DFT results

| Crystal | Symmetry | Case | Method | Remark | Result | observed |
|---|---|---|---|---|---|---|
| Al1 Au3 La1 Si1 | P2/m | uniaxial strain ε = -3% along [100] | PBE | - | lattice parameter along the a axis 5.241 Å; b lattice parameter 4.506 Å; c 5.645 Å; crystallographic density D<sub>x</sub> 10.94 g/cc; mean NN distance 2.769 Å; minimum first-shell distance around La 3.180 Å | - |
| Lu1 O6 Y3 | R3 | - | PBE | doubtful | direction-averaged hole mass m<sub>h</sub> (harmonic mean) 2.008 m_e | - |
| Cs2AgBiCl6 double perovskite | Fm-3m | -2.4% biaxial strain in the (111) plane | PBE | - | computed energy gap 1.78 eV | unstrained Cs2AgBiCl6 (double perovskite, Fm-3m): band gap = 2.77 eV |
| Cd1 O4 Zn3 | Pm | - | PBEsol | - | lattice parameter along the a axis 5.356 Å; b lattice parameter 3.292 Å; c 5.787 Å; crystallographic density D<sub>x</sub> 6.064 g/cc; mean NN distance 1.987 Å; conventional-cell β 90.46 deg | - |
| C1 Ge5 Si6 | P3m1 | - | r2SCAN | - | density of states within about 0.4 eV of the Fermi energy 0.063 states/eV per atom | - |
| Al1 Co1 Mo1 Ti1 | Pmmm | (010) in-plane biaxial strain of +3% | WC | - | density of states within about 0.2 eV of the Fermi energy 1.093 states/eV per atom; Fermi-surface average of v<sub>F</sub> 3.023 10⁵ m/s; strain-induced change in total energy 20.85 meV atom⁻¹; half-trace of the in-plane stress tensor (compression negative) 7.849 GPa | - |
| trigonal K<sub>3</sub>NaCr<sub>2</sub>O<sub>8</sub> | - | +3% strain along the [0001] axis, no transverse cell relaxation | PBEsol | doubtful | direction-averaged hole mass m<sub>h</sub> (harmonic mean) 3.987 m_e | - |
| GaAlNP | Pmm2 | -1% biaxial strain in the (001) plane | PBE | - | strain-induced change in total energy 1.889 meV atom⁻¹; half-trace of the in-plane stress tensor (compression negative) -1.691 GPa | - |